Relaxed structures from a DFT study of an extra N atom in amorphous Ru70Ta30

They can include metastable forms, forms that only their symmetry keeps from distorting, and reference structures, such as a clean host or a free molecule. Many lattices were held, and may come from another functional. Learned potentials proposed many of the starting structures, and made any amorphous part.

A cell of the glass with one added N atom (1 N, 70 Ru and 30 Ta atoms), relaxed in r2SCAN:
101
Lattice="11.5309 -0.0027 -0.241 -0.001 11.5664 0.2588 -0.2352 0.2482 11.3906" pbc="T T T"
Ta 9.603 9.557 0.029
Ta 1.341 5.039 0.204
Ru 6.361 1.156 0.427
Ru 1.941 0.361 0.609
Ru 3.037 2.673 0.679
Ru 10.421 4.459 0.651
Ru 4.195 5.163 0.738
Ru 3.757 9.54 0.937
Ta 5.373 7.699 1.262
Ru 8.445 11.396 1.408
Ru 11.132 0.105 1.468
Ru 11.471 7.092 1.458
Ta 9.055 6.639 1.641
Ta 1.104 9.491 1.571
Ta 7.871 2.879 1.678
Ru 6.681 5.321 1.654
Ru 4.132 0.614 1.94
Ru 5.214 3.071 1.906
Ru 2.615 7.021 1.991
Ru 7.64 8.75 2.08
Ru 10.463 2.441 2.276
Ta 5.982 10.514 2.448
Ru 10.255 9.297 2.51
Ta 1.527 2.271 2.704
Ru 3.054 4.409 2.921
Ru 0.312 4.784 2.941
Ru 8.973 4.563 3.23
Ru 6.452 1.184 3.395
Ru 9.238 0.172 3.469
Ta 3.517 8.997 3.533
Ru 2.056 11.286 3.524
Ta 4.736 6.167 3.557
Ru 7.472 6.616 3.847
Ru 6.366 3.991 4.015
Ru 1.028 8.353 4.047
Ru 4.042 2.181 4.057
Ru 5.875 8.558 4.335
Ta 10.299 6.946 4.43
Ru 8.578 8.983 4.417
Ru 0.079 1.262 4.611
Ta 1.72 5.98 4.626
Ta 11.196 10.304 4.706
Ta 8.239 2.271 4.764
Ta 10.814 3.734 4.774
Ru 4.533 11.146 4.755
Ru 1.803 3.498 5.267
Ta 4.189 4.245 5.627
Ta 7.328 10.891 5.583
Ru 2.464 0.877 5.688
Ru 3.423 7.451 5.74
Ru 8.636 5.537 5.864
Ru 5.926 6.081 5.921
Ru 2.283 9.942 5.896
Ru 9.907 0.703 6.158
Ta 5.322 1.503 6.22
Ru 7.442 8.056 6.634
Ru 6.849 3.699 6.67
Ru 11.365 5.255 6.706
Ru 9.871 9.424 6.67
Ta 0.586 7.991 6.753
Ta 4.836 9.496 6.785
Ru 9.404 3.3 7.023
Ru 0.537 2.105 7.07
N 6.804 9.943 7.306
Ru 7.673 1.194 7.367
Ru 3.136 2.636 7.489
Ta 2.598 5.678 7.59
Ru 9.8 7.047 7.631
Ta 0.719 11.045 7.81
Ru 4.923 7.249 8.053
Ru 3.346 11.448 8.144
Ru 5.079 4.638 8.281
Ru 2.404 8.591 8.347
Ta 7.566 6.005 8.377
Ru 9.558 11.087 8.62
Ru 5.852 11.025 8.776
Ta 10.507 1.933 8.866
Ru 1.005 3.907 8.897
Ta 7.969 9.129 8.898
Ru 5.336 1.923 9.004
Ru 0.63 6.518 9.112
Ru 11.174 9.091 9.142
Ta 7.689 3.123 9.171
Ru 10.158 4.691 9.335
Ru 1.74 1.479 9.494
Ru 7.869 0.47 9.88
Ta 3.331 3.764 9.888
Ta 4.473 9.059 9.913
Ru 3.219 6.537 9.953
Ru 1.864 10.422 10.208
Ta 10.031 7.075 10.34
Ru 5.672 6.342 10.387
Ta 4.046 0.463 10.585
Ru 11.156 11.466 10.624
Ru 5.759 3.796 10.915
Ru 7.99 5.08 10.882
Ru 7.5 7.799 11.024
Ru 1.5 8.037 11.019
Ru 9.151 2.324 11.173
Ru 6.386 10.314 11.283
Ru 0.165 2.713 11.366

A cell of the glass after its guest was taken out (70 Ru and 30 Ta atoms), relaxed in r2SCAN:
100
Lattice="11.5309 -0.0027 -0.241 -0.001 11.5664 0.2588 -0.2352 0.2482 11.3906" pbc="T T T"
Ta 1.361 5.031 0.171
Ru 6.352 1.144 0.447
Ru 1.948 0.38 0.611
Ru 10.448 4.445 0.635
Ru 3.043 2.683 0.68
Ru 4.208 5.169 0.739
Ru 3.693 9.635 1.025
Ta 5.222 7.709 1.19
Ru 11.476 7.103 1.411
Ru 8.429 11.318 1.388
Ru 11.109 0.109 1.464
Ta 9.095 6.637 1.611
Ta 1.06 9.507 1.575
Ta 7.864 2.872 1.69
Ru 6.694 5.394 1.67
Ru 5.237 3.092 1.946
Ru 4.142 0.642 1.963
Ru 2.588 6.991 2.025
Ru 7.541 8.627 2.027
Ru 10.492 2.458 2.284
Ru 10.198 9.282 2.461
Ta 6.004 10.508 2.488
Ta 1.556 2.252 2.726
Ru 3.073 4.407 2.927
Ru 0.338 4.805 2.934
Ru 9.006 4.577 3.187
Ru 6.464 1.193 3.43
Ru 9.203 0.181 3.463
Ta 4.774 6.17 3.546
Ru 2.06 11.25 3.508
Ta 3.5 8.972 3.563
Ru 7.502 6.618 3.885
Ru 4.067 2.2 4.088
Ru 6.438 4.011 4.058
Ru 0.993 8.379 4.053
Ru 5.875 8.545 4.357
Ru 8.507 9.082 4.356
Ta 10.24 6.996 4.458
Ru 0.065 1.258 4.607
Ta 1.743 6.017 4.609
Ta 11.087 10.279 4.722
Ru 4.55 11.135 4.748
Ta 8.265 2.272 4.788
Ta 10.825 3.744 4.768
Ru 1.805 3.53 5.273
Ta 4.205 4.244 5.615
Ru 2.448 0.872 5.668
Ru 8.643 5.462 5.849
Ru 3.454 7.465 5.802
Ta 7.44 10.865 5.791
Ru 5.942 6.064 5.921
Ru 2.291 9.946 5.9
Ru 9.932 0.693 6.169
Ta 5.291 1.425 6.262
Ru 7.48 8.065 6.527
Ta 0.598 8.004 6.736
Ru 9.815 9.405 6.713
Ru 6.79 3.602 6.751
Ta 4.893 9.535 6.795
Ru -0.127 5.235 6.946
Ru 0.541 2.118 7.07
Ru 9.401 3.291 7.074
Ru 7.674 1.159 7.384
Ru 3.133 2.632 7.487
Ta 2.613 5.69 7.582
Ru 9.84 7.027 7.595
Ta 0.702 11.058 7.785
Ru 5.112 7.315 8.061
Ru 5.034 4.698 8.249
Ru 3.318 11.443 8.164
Ru 2.425 8.607 8.336
Ta 7.624 5.953 8.351
Ru 9.508 10.994 8.644
Ta 7.595 9.176 8.74
Ru 5.832 11.051 8.663
Ta 10.495 1.871 8.87
Ru 1.019 3.9 8.91
Ru 5.381 2.005 9.011
Ru 0.664 6.525 9.108
Ru 11.243 9.097 9.106
Ta 7.746 3.09 9.242
Ru 10.196 4.721 9.324
Ru 1.741 1.484 9.496
Ru 7.837 0.426 9.896
Ta 3.359 3.778 9.886
Ru 3.278 6.579 9.92
Ta 4.439 9.108 9.895
Ru 1.884 10.432 10.223
Ta 10.023 7.096 10.286
Ru 5.705 6.327 10.394
Ta 4.04 0.52 10.58
Ru 11.153 11.426 10.628
Ru 8.024 5.081 10.885
Ru 5.774 3.806 10.968
Ru 7.495 7.816 10.963
Ru 1.538 8.039 11.021
Ru 9.172 2.24 11.225
Ta 9.301 9.774 11.319
Ru 6.31 10.299 11.272
Ru 0.163 2.694 11.364

A cell of the glass with one added N atom (1 N, 70 Ru and 30 Ta atoms), relaxed in r2SCAN:
101
Lattice="11.5309 -0.0027 -0.241 -0.001 11.5664 0.2588 -0.2352 0.2482 11.3906" pbc="T T T"
Ru 0.397 2.34 0.104
Ta 1.222 5.113 0.237
Ru 6.318 1.213 0.283
Ru 2.046 0.326 0.596
Ru 10.351 4.403 0.746
Ru 4.253 5.447 0.884
Ru 3.852 9.567 0.956
N 2.027 3.456 1.1
Ta 5.474 7.711 1.273
Ru 8.415 11.452 1.438
Ru 11.127 0.068 1.487
Ta 7.825 2.892 1.627
Ru 6.696 5.259 1.608
Ta 9.01 6.622 1.628
Ta 1.173 9.621 1.66
Ru 5.182 3.049 1.818
Ru 11.425 6.909 1.809
Ru 4.154 0.652 1.852
Ru 2.643 7.181 1.951
Ru 7.731 8.798 2.045
Ru 10.45 2.374 2.327
Ta 6.008 10.552 2.442
Ru 10.304 9.236 2.509
Ta 1.568 2.183 2.637
Ru 2.968 4.476 2.916
Ru 0.189 4.646 3.134
Ru 8.959 4.518 3.244
Ru 6.415 1.244 3.375
Ru 9.2 0.135 3.502
Ta 3.559 9.03 3.51
Ta 4.709 6.193 3.603
Ru 2.116 11.321 3.586
Ru 7.427 6.617 3.794
Ru 4.004 2.178 3.974
Ru 6.322 3.99 3.975
Ru 1.056 8.387 4.095
Ru 5.931 8.62 4.351
Ru 8.567 9.02 4.384
Ta 10.231 6.936 4.484
Ru 0.12 1.239 4.648
Ta 1.696 5.976 4.581
Ta 8.19 2.252 4.739
Ta 11.155 10.286 4.719
Ru 4.545 11.154 4.724
Ta 10.72 3.638 4.942
Ru 1.765 3.495 5.296
Ta 4.184 4.158 5.598
Ru 3.428 7.453 5.666
Ru 2.525 0.96 5.763
Ru 8.558 5.454 5.807
Ru 5.91 6.042 5.943
Ru 2.342 9.977 5.911
Ta 7.532 10.819 5.878
Ru 9.899 0.743 6.142
Ta 5.312 1.347 6.192
Ru 7.52 7.979 6.522
Ru 6.773 3.549 6.671
Ta 0.633 7.944 6.736
Ru 9.833 9.333 6.656
Ta 4.956 9.444 6.76
Ru 0.565 2.152 7.127
Ru -0.051 5.146 7.071
Ru 9.318 3.342 7.192
Ru 7.663 1.202 7.398
Ta 2.578 5.622 7.448
Ru 9.871 6.953 7.62
Ru 3.142 2.707 7.652
Ta 0.794 11.055 7.767
Ru 4.791 7.17 8.043
Ru 3.454 11.378 8.124
Ru 5.163 4.532 8.242
Ru 2.543 8.624 8.227
Ta 7.587 5.867 8.329
Ru 9.579 10.98 8.542
Ru 6.039 11.01 8.576
Ta 7.801 9.107 8.732
Ru 5.181 1.913 8.944
Ta 10.51 1.884 8.893
Ru 11.188 9.086 8.918
Ru 1.15 3.804 9.089
Ru 0.845 6.526 9.175
Ta 7.625 3.012 9.329
Ru 1.721 1.259 9.424
Ru 10.284 4.637 9.361
Ru 3.262 5.14 9.845
Ta 4.714 9.059 9.791
Ru 8.066 0.344 9.926
Ru 5.654 6.374 10.242
Ta 9.873 6.991 10.236
Ru 1.938 10.162 10.192
Ru 11.22 11.39 10.601
Ru 2.939 7.477 10.745
Ta 4.135 11.795 10.749
Ru 5.505 3.921 10.784
Ru 7.963 5.019 10.869
Ru 7.519 7.804 10.958
Ta 3.033 2.944 11.116
Ru 9.177 2.246 11.226
Ru 0.546 8.119 11.332
Ru 6.443 10.338 11.294
Ta 9.372 9.795 11.365

A cell of the glass with one added N atom (1 N, 70 Ru and 30 Ta atoms), relaxed in r2SCAN:
101
Lattice="11.5488 0.2423 -0.2556 0.2432 11.6924 0.1733 -0.2446 0.166 11.2728" pbc="T T T"
Ru 10.253 3.676 0.196
Ta 3.997 10.573 0.288
Ru 5.816 0.884 0.354
Ru 8.395 0.42 0.534
Ta 9.675 6.492 0.502
Ta 0.801 7.554 0.901
Ru 4.93 8.082 0.904
Ru 1.33 2.622 1.024
Ta 9.932 9.753 0.966
Ru 11.07 0.966 1.079
Ru 7.669 4.749 1.092
Ru 7.674 7.9 1.448
Ru 2.264 11.698 1.732
Ru 3.369 4.214 1.864
Ru 3.015 6.733 1.888
Ta 5.87 2.825 2.039
Ru 0.641 5.122 1.97
Ru 6.152 10.188 1.977
Ru 8.836 2.496 2.26
Ta 5.594 5.888 2.307
Ru 4.275 0.332 2.56
Ru 9.652 5.049 2.635
Ru 10.369 7.706 2.686
Ru 0.718 9.673 2.7
Ru 7.078 0.508 2.877
Ta 11.373 3.125 3.046
Ta 3.508 9.375 2.99
Ru 9.85 11.629 3.089
Ta 2.922 2.362 3.37
Ru 5.975 8.106 3.54
Ta 8.406 9.524 3.451
Ru 7.317 4.317 3.785
Ta 1.243 7.325 3.763
Ru 8.235 6.738 3.955
N 9.77 2.407 4.18
Ru 4.686 4.381 4.161
Ta 1.299 11.617 4.154
Ru 2.034 4.592 4.34
Ru 5.331 1.889 4.439
Ru 3.775 6.853 4.366
Ru 11.134 5.636 4.685
Ru 10.925 9.901 4.76
Ta 5.852 10.736 4.87
Ta 7.921 2 4.956
Ru 3.384 0.396 5.245
Ru 10.521 0.809 5.318
Ru 2.425 9.259 5.334
Ru 1.273 2.116 5.442
Ru 9.993 7.816 5.368
Ru 6.171 6.213 5.472
Ru 8.446 11.081 5.498
Ru 4.872 8.517 5.838
Ru 7.437 8.582 5.816
Ta 10.459 3.466 5.89
Ru 6.141 3.598 6.203
Ru 8.416 4.917 6.195
Ru 1.582 6.736 6.151
Ru 3.611 3.055 6.38
Ta 3.809 5.648 6.727
Ru 1.45 11.227 6.702
Ru 5.98 0.83 6.803
Ru 1.185 4.206 7.067
Ru 10.911 6.394 7.249
Ru 0.576 8.794 7.334
Ru 4.138 10.571 7.259
Ta 8.926 0.617 7.436
Ru 9.534 9.418 7.356
Ta 8.441 6.937 7.681
Ru 3.203 8.181 7.775
Ru 0.006 1.655 7.902
Ru 7.969 2.863 7.913
Ru 5.959 7.567 7.895
Ta 2.585 1.442 7.986
Ta 6.912 10.175 7.961
Ru 10.165 4.194 8.351
Ta 6.196 5.021 8.351
Ru 11.356 11.229 8.437
Ru 5.289 2.606 8.608
Ta 1.576 6.426 8.795
Ru 3.281 4.108 8.881
Ta 2.193 10.204 9.086
Ru 6.963 0.721 9.347
Ta 10.892 8.589 9.432
Ru 4.643 11.871 9.489
Ru 4.859 9.11 9.598
Ta 0.815 3.419 9.739
Ru 8.332 5.247 9.735
Ru 4.135 6.488 9.702
Ru 8.277 8.322 9.858
Ru 9.267 10.776 9.854
Ru 11.081 6.024 10.035
Ta 10.003 1.66 10.06
Ru 1.182 0.804 10.306
Ta 7.374 2.964 10.673
Ta 6.403 6.778 10.736
Ru 2.501 8.252 10.671
Ru 5.016 4.238 10.943
Ru 2.142 5.322 11.045
Ta 6.766 10.148 10.962
Ta 3.334 2.331 11.083
Ru 0.356 10.255 11.307

A cell of the glass with one added N atom (1 N, 70 Ru and 30 Ta atoms), relaxed in r2SCAN:
101
Lattice="11.5488 0.2423 -0.2556 0.2432 11.6924 0.1733 -0.2446 0.166 11.2728" pbc="T T T"
Ru 10.225 3.709 0.217
Ru 5.797 0.826 0.441
Ta 3.966 10.617 0.373
Ta 9.661 6.344 0.47
Ta 9.757 9.466 0.673
Ru 8.56 11.875 0.788
Ta 0.729 7.431 0.852
Ru 10.971 0.9 0.976
Ru 1.233 2.604 0.996
Ru 4.966 8.109 0.956
Ru 7.658 4.812 1.139
Ru 7.708 7.823 1.473
Ru 2.109 11.752 1.708
Ru 3.308 4.194 1.869
Ru 2.97 6.754 1.9
Ta 5.755 2.85 2.033
Ru 6.43 10.175 1.953
Ru 8.557 2.477 2.1
Ru 0.654 5.034 2.054
Ta 5.572 5.91 2.352
Ru 11.493 10.124 2.374
Ru 10.385 7.489 2.578
Ru 4.288 0.18 2.66
Ru 9.711 4.755 2.778
Ru 7.046 0.539 2.923
Ta 11.193 2.722 2.971
Ta 3.787 9.358 3.041
Ru 9.639 0.277 3.065
Ta 2.881 2.274 3.323
Ta 8.65 9.593 3.415
Ru 6.121 8.113 3.572
N 1.811 9.519 3.583
Ta 1.311 7.547 3.694
Ru 7.304 4.285 3.825
Ru 8.313 6.692 3.934
Ru 4.647 4.355 4.169
Ta 1.417 11.479 4.178
Ru 2.069 4.625 4.291
Ru 5.397 1.908 4.433
Ru 3.852 6.891 4.386
Ru 11.264 5.809 4.529
Ta 8.077 2.087 4.871
Ta 5.885 10.717 4.924
Ru 10.887 10.261 5.052
Ru 10.521 1.088 5.344
Ru 10.184 7.973 5.267
Ru 3.494 0.527 5.379
Ru 1.295 2.162 5.417
Ru 6.248 6.225 5.503
Ru 2.628 9.24 5.53
Ru 8.449 11.152 5.494
Ta 10.532 3.699 5.708
Ru 7.601 8.531 5.748
Ru 4.99 8.529 5.91
Ru 1.673 6.787 6.096
Ru 6.097 3.582 6.229
Ru 8.349 4.758 6.259
Ru 3.596 3.074 6.437
Ta 3.865 5.68 6.746
Ru 1.473 11.285 6.728
Ru 6.073 0.852 6.804
Ru 1.235 4.242 7.044
Ru 10.974 6.421 7.147
Ru 0.615 8.794 7.304
Ru 4.179 10.61 7.31
Ta 8.913 0.65 7.447
Ru 9.53 9.433 7.35
Ta 8.539 6.895 7.611
Ru 3.25 8.168 7.809
Ru 0.001 1.735 7.855
Ta 6.915 10.137 7.911
Ta 2.553 1.471 8.048
Ru 7.875 2.87 7.996
Ru 6.058 7.541 7.954
Ru 10.167 4.18 8.231
Ta 6.156 5.01 8.4
Ru 11.35 11.269 8.398
Ru 5.253 2.588 8.634
Ta 1.586 6.445 8.797
Ru 3.267 4.106 8.899
Ta 2.164 10.181 9.123
Ru 6.908 0.714 9.407
Ta 10.928 8.578 9.366
Ru 4.796 9.094 9.623
Ru 4.596 11.867 9.572
Ta 0.784 3.448 9.725
Ru 8.315 5.185 9.704
Ru 4.132 6.468 9.76
Ru 8.315 8.245 9.805
Ru 9.22 10.796 9.753
Ru 11.031 6.003 9.906
Ta 9.889 1.71 10.022
Ru 1.084 0.798 10.243
Ta 7.296 2.954 10.745
Ta 6.404 6.778 10.742
Ru 2.501 8.236 10.733
Ta 6.693 10.094 10.848
Ru 4.968 4.234 10.977
Ta 3.278 2.288 11.108
Ru 2.092 5.318 11.057
Ru 0.346 10.204 11.257

A cell of the glass with one added N atom (1 N, 70 Ru and 30 Ta atoms), relaxed in r2SCAN:
101
Lattice="11.7576 -0.0769 0.1308 -0.0776 11.8191 0.1253 0.1297 0.1195 10.9667" pbc="T T T"
Ru 9.78 7.482 0.435
Ru 0.763 7.477 0.53
Ru 7.6 2.999 0.579
Ta 2.34 9.581 0.739
Ta 8.56 9.654 0.808
Ru 11.119 1.475 0.91
Ru 11.636 4.253 0.96
Ru 3.801 4.492 1.113
Ru 3.522 7.322 1.155
Ru 5.265 10.508 1.179
Ru 3.37 0.185 1.415
Ta 1.702 2.546 1.645
Ta 6.169 4.764 1.697
Ru 8.828 5.342 1.743
Ru 7.199 0.503 1.768
Ta 6.264 7.784 1.773
Ru 0.786 11.573 2.121
Ru 1.824 5.512 2.187
Ru 4.929 2.24 2.256
Ta 9.591 2.985 2.359
Ta 11.296 9.208 2.428
Ru 9.774 11.312 2.356
Ta 11.107 6.269 2.514
Ru 7.134 9.974 3.007
Ru 8.857 7.806 3.105
Ru 4.288 9.065 3.109
Ru 1.821 7.878 3.192
Ru 7.279 2.484 3.402
Ru 0.109 3.797 3.519
Ru 4.327 6.24 3.453
Ru 2.666 1.246 3.669
Ru 3.026 3.815 3.662
Ru 7.127 6.092 3.659
Ta 5.031 11.732 3.686
Ta 2.159 10.335 3.873
Ta 11.628 1.174 3.978
Ru 8.599 0.452 4.087
Ru 5.485 4.002 4.405
Ru 9.723 5.429 4.376
Ru 11.089 7.879 4.709
Ta 1.259 5.838 4.786
Ru 9.051 9.656 4.785
Ru 9.54 2.568 4.938
Ta 6.314 8.489 4.865
Ru 11.426 10.62 4.966
N 5.212 0.23 5.596
Ru 6.869 10.992 5.639
Ru 1.748 2.832 5.687
Ta 3.467 7.649 5.75
Ta 4.265 2.059 5.82
Ta 7.875 4.413 5.838
Ru 5.743 6.267 5.832
Ru 3.992 10.124 5.791
Ru 3.42 5.024 5.895
Ru 8.548 7.235 5.976
Ru 11.111 4.05 6.104
Ru 1.32 8.969 6.114
Ru 1.959 11.808 6.088
Ru 7.057 2.019 6.193
Ru 11.572 1.395 6.562
Ta 9.348 11.772 6.662
Ta 11.089 6.581 6.947
Ru 10.386 9.174 6.952
Ru 5.583 4.069 7.134
Ta 7.676 9.355 7.505
Ru 1.729 6.252 7.617
Ru 9.543 2.483 7.729
Ru 5.232 8.55 7.702
Ta 5.178 11.309 7.758
Ta 0.188 11.019 7.851
Ta 0.471 3.975 8.046
Ru 9.258 5.053 7.973
Ta 2.437 1.242 8.143
Ta 6.959 6.372 8.121
Ru 3.105 3.78 8.15
Ru 7.623 0.566 8.29
Ru 4.314 6.121 8.295
Ru 2.65 10.181 8.325
Ru 5.028 1.896 8.386
Ta 7.415 3.243 8.812
Ru 9.401 7.552 8.781
Ta 0.216 8.458 9.128
Ru 11.069 1.114 9.238
Ru 9.387 10.455 9.202
Ru 2.798 7.841 9.486
Ru 11.278 5.892 9.731
Ru 5.218 4.165 9.809
Ru 6.772 10.708 10.027
Ru 4.048 11.556 10.034
Ru 1.115 2.871 10.058
Ru 7.308 8.246 10.088
Ta 9.992 3.612 10.237
Ta 2.248 5.384 10.261
Ru 4.84 9.027 10.296
Ru 1.635 0.31 10.356
Ru 8.158 5.743 10.396
Ru 5.489 6.492 10.627
Ta 8.992 0.796 10.668
Ru 3.607 2.384 10.697
Ta 5.97 1.343 10.778
Ru 11.494 10.339 10.979
